First-principles data

HSE06 ΔSCF on r2SCAN+rVV10 geometries predicts that a surface Ti atom (bonded to 5 O, and to F of the adsorbate; 0.8 Å below the adsorbate-free surface's top heavy atom) beside intact adsorbed HF on clean (101)-oriented anatase-type TiO<sub>2</sub> surface (coverage = 0.86/nm2) (remark: its lab check passed, but had no case like this; less sure for a transition metal in a compound) has a ΔBE(Ti 2p3/2) vs. the substrate peak of -0.01 eV. r2SCAN ΔSCF on r2SCAN+rVV10 geometries predicts that a surface Ti atom (bonded to 8 Si, and to Br of the adsorbate; 0.1 Å above the adsorbate-free surface's top heavy atom; one of 2 alike) beside reacted SiBr4 (split into Br2Si (on Si and Ti) and 2 × Br (on Ti)) on bare C54-TiSi2(001) (coverage 0.64 per nm²) (remark: its lab check passed, but had no case like this; the thin slab distorts; the surface is metastable, as it has a lower form; other products may be lower) has a ΔBE(Ti 2p3/2) vs. the substrate peak of 0.79 eV, an initial-state part of BE(Ti 2p3/2) − BE(substrate Ti 2p3/2) of 1.04 eV and a final-state contribution to the Ti 2p3/2 core-level shift relative to the substrate peak of -0.25 eV.